First-principles data

| Crystal | Space group | Case | Functional | Remark | Result | expt. |
|---|---|---|---|---|---|---|
| MoRu2 | C2/m | ε_[100] = +1%, uniaxial | AM05 | - | density of states within about 0.2 eV of the Fermi energy 0.833 states/eV per atom; strain-induced change in total energy 1.905 meV/atom; σ_uniaxial (tensile > 0) 4.314 GPa | - |
| C17H10FN3O2 | P-1 | at 4.5 GPa | HSE06+D3(BJ) | doubtful: the cell isn't fully relaxed | lowest Γ-point phonon frequency excluding acoustic modes (imaginary reported as negative) 42.36 cm-1 | - |
| CaCrRh2 | P4/mmm | at 9 GPa | DFT-r2SCAN | - | density of states within about 0.2 eV of the Fermi energy 0.615 states/eV per atom; ⟨vF⟩ 4.279 10⁵ m/s; spin polarisation of the electronic states near the Fermi level 28.29 %; max. atomic spin moment ms 2.534 Bohr magnetons; element-resolved orbital moment for the most magnetic element 0.012 Bohr magnetons | - |
| CuCdAlTe3 | Cm | - | DFT-PBEsol | - | compression modulus 51 GPa | - |
| wurtzite MgTe | P63mc | - | r2SCAN+rVV10 | - | computed E_gap 3.1 eV | band gap = 3.49 eV (β, wurtzite, direct) |
| LaCrO3 | R-3c | -3% (10-10) biaxial strain | CHGNet 0.3.0 (machine-learned potential) | - | strain-induced change in total energy 13.74 meV/atom; average of the two in-plane principal stresses (tension taken as positive) -6.359 GPa | - |
| Sn2Zn3Se2Te3 | Imm2 | - | PET-OMAD-S (machine-learned potential) | - | average volume per atom 24 Å3/atom | - |
| Hg6S5Se | P31m | on the lattice of Cd6S5Se | DFT-HSE06 | - | computed E_gap 0.4 eV | - |
| PbAl2S4 | I422 | - | DFT-HSE06 | - | heat of formation -1.0 eV atom⁻¹ | - |
| Hf3VO8 | R-3m | - | DFT-r2SCAN | - | net magnetic moment μ 0.1 μB/atom | - |
| PdPtSi | P4/nmm | - | MS-B86bl | - | heat of formation -0.7 eV atom⁻¹ | - |
| Zr8Mo | I4/mmm | - | vdW-DF-cx | doubtful: it includes the strain energy of another functional's geometry | heat of formation 0.1 eV atom⁻¹ | - |
| SnB2Te4 | I422 | - | PET-OMat-S (machine-learned potential) | - | lowest Γ-point phonon frequency excluding acoustic modes (imaginary reported as negative) -36.32 cm-1 | - |
| TaCo3 | I4/mmm | at the lattice parameters of TaIr3 | DFT-r2SCAN | - | computed E_gap 0.0 eV | - |
| Zr4MoGe3 | I4/mcm | - | PET-MAD-S 1.6 (machine-learned potential) | without LO-TO splitting | highest optical phonon frequency at Γ 267 cm-1 | - |
| Hf3Si2N | P-3m1 | - | DFT-HSE06 | doubtful: it relaxed to a cell whose proportions differ from the given one's by over 8% | computed E_gap 0.0 eV | - |
| Nb3Ru4In | R-3m | +0.75% (0001) biaxial strain | DFT-r2SCAN | - | average volume per atom 16 Å3/atom | - |
| Pt4NiCuGa2 | P4/mmm | - | DFT-PBEsol | - | density of states within about 0.2 eV of the Fermi energy 0.534 states/eV per atom | - |
| CaCu2Sn2 | P4/nmm | - | r2SCAN-L | - | average volume per atom 21 Å3/atom | - |
| Sc4AsTeSeS | Imma | Imma ordered phase, 50% dissimilar pairs | BEEF-vdW | - | heat of formation -1.5 eV atom⁻¹ | - |
| SrO2 | Pnma | pressure: 10 GPa | PBEsol+D3 | doubtful | hole eff. mass (directional harmonic avg.) 1.693 m₀ | - |
| MnO3Cl | Cmc21 | at 6 GPa | HSE06+D3 | - | computed E_gap 2.8 eV | - |
| Lu4FeMg3 | P4/mmm | - | GAM | doubtful: it relaxed to a cell whose proportions differ from the given one's by over 8% | heat of formation 0.1 eV atom⁻¹ | - |
| NaSbV4O12 | P-1 | +1% (001) biaxial strain | DFT-PBEsol | - | longest center-to-vertex distance in the Sb coordination polyhedron 2.279 Å; strain component in the direction normal to (001) -0.358 % | - |
| In4MgS3 | P2/c | - | DFT-PBEsol | - | density of states within about 0.4 eV of the Fermi energy 0.295 states/eV per atom | - |
| Sc6Zn6SnSi2 | C2/m | - | mBEEF | - | density of states within about 0.4 eV of the Fermi energy 0.651 states/eV per atom | - |
| Nb4Co3PtSi8 | I-42m | - | DFT-r2SCAN | - | average volume per atom 14 Å3/atom | - |
| Hg4ZnSeTe4 | I-4m2 | +2% (001) biaxial strain | DFT-r2SCAN | - | average volume per atom 33 Å3/atom | - |
| Pd5Al | Cmmm | - | DFT-PBEsol | - | lowest Γ-point phonon frequency excluding acoustic modes (imaginary reported as negative) 126.3 cm-1 | - |
| Nb6Pt7 | R-3m | - | DFT-r2SCAN | - | average volume per atom 17 Å3/atom | - |
| Ba2FePbO6 | Fm-3m | at 9 GPa | PBEsol+U | not the ground state | density of states within about 0.2 eV of the Fermi energy 0.124 states/eV per atom; spin polarisation of the electronic states near the Fermi level 98.42 %; max. atomic spin moment ms 3.648 Bohr magnetons | - |
| RaSnH6 | R-3 | - | PET-MAD-S 1.6+D3(BJ) (machine-learned potential) | without LO-TO splitting | highest optical phonon frequency at Γ 1623 cm-1 | - |